crystal  symmetry  system  theory  remark  result  experimental value
rhombohedral MgZn₆S₇  R3m  -  r²SCAN  -  median energy of optical excitations 6.889 eV  -
rhombohedral ScIn₂Al₂As₅  R3m  -  GGA-PBEsol  -  hole conductivity effective mass (directional harmonic mean) 0.168 m0  -
monoclinic ZrMoSe₂Te₂  P2/m  -  rVV10  -  magnetic moment per atom 0.06 μB per atom  -
NiPtAg12  P-1  -  PET-OMat-S (machine-learned potential)  -  mean atomic volume 17.1 Å3/atom  -
cubic WO₂  Fm-3m  -  r²SCAN+D3(BJ)  -  ρ_calc 12.13 g/cm^3; average nearest-neighbor distance ⟨d_NN⟩ 2.125 Å; a 4.908 Å; min. NN distance for W 2.125 Å  WO2 (P21/c): density 10.8 g/cm³
tetragonal MnFe₃Ga₄  P4/mmm  -  rMS-RPBEl  -  computed band-gap energy 0.00 eV  -
monoclinic Zn₄Sn₃SiP₈  C2  (001) biaxial strain, ε = +1.2%  HSE  -  computed minimum direct band gap 1.903 eV; E_strained − E_unstrained 3.004 meV/atom; mean in-plane stress σ_∥ (positive = tensile) 1.912 GPa  -
orthorhombic TaNb₂MoS₈  Pmm2  under 0.5 GPa  DFT-LDA  -  N(E) within ~0.4 eV of E_F 0.587 states/eV per atom  -
hexagonal Co₇AuIn₄  P-6m2  -  PET-OMat-S (machine-learned potential)  without LO-TO splitting  maximum zone-center phonon frequency (no LO-TO splitting) 243 cm⁻¹  -
tetragonal Ca₂MnO₄  I4/mmm  using the Ca₂TaO₄ cell parameters  r²SCAN  -  magnetic moment per atom 0.44 μB per atom  -
trigonal AlS  P-3m1  -  r²SCAN+D3(BJ)  -  computed minimum direct band gap 2.639 eV  -
tetragonal GeSi₂C₂Sn  I-4m2  -  PET-OMat-S (machine-learned potential)  -  lowest ω_opt(Γ) (< 0 if imaginary) 129.1 cm⁻¹  -
triclinic C₂₂H₈S₆  P-1  under 1 GPa  HSE06+D3  doubtful: the cell isn't fully relaxed  computed band-gap energy 1.52 eV  -
tetragonal KBe₄As₃  P4/mmm  -  HSE  -  average electron effective mass 0.38 m0  -
tetragonal CaSc₂CSn  P4/mmm  -  LAK  -  mean atomic volume 20.9 Å3/atom  -
Mg4TaNbO9  P3c1  -  GGA-PBEsol  -  ΔH_f -2.89 eV atom⁻¹  -
Sn2MnSe3S3  Cm  +0.5% biaxial strain in the (001) plane  HISS  -  maximum local spin moment 3.899 Bohr magnetons  -
monoclinic C₂₀H₈Se₂  P2₁/c  -  DFT-LDA  doubtful: it includes the strain energy of another functional's geometry  ΔH_f 0.21 eV atom⁻¹  -
tetragonal NbMoTi₆  P4/mmm  -  DFT-LDA  -  N(E) within ~0.2 eV of E_F 1.631 states/eV per atom  -
hexagonal Sc₃Pd₂In₄  P-6  -  GGA-PBEsol  -  N(E) within ~0.2 eV of E_F 0.372 states/eV per atom; Voigt–Reuss–Hill shear modulus 51.65 GPa; polycrystalline Young's modulus (Hill) 131.2 GPa; c11 168.5 GPa; c12 62.80 GPa; c13 71.87 GPa  -
rhombohedral Bi₂Te₃  R-3m  +0.8% uniaxial deformation along [0001]  HISS  -  average electron effective mass 0.13 m0  unstrained Bi2Te3 (tetradymite, R-3m): electron mass 0.58 m_e (density-of-states)
hexagonal SiGe  P-6m2  -  HSE  -  computed band-gap energy 1.13 eV  Si0.5Ge0.5 (alloy, amorphous): optical gap 1.43 eV (film, hydrogenated a-Si,Ge:H, about 50 at.% Ge, magnetron sputtered, Tauc plot)
orthorhombic K₇CuO₄  Imm2  -  DFT-LDA  -  N(E) within ~0.4 eV of E_F 0.404 states/eV per atom  -
tetragonal Zr₄RhFe  I422  -  PET-OMat-S (machine-learned potential)  -  mean atomic volume 19.4 Å3/atom  -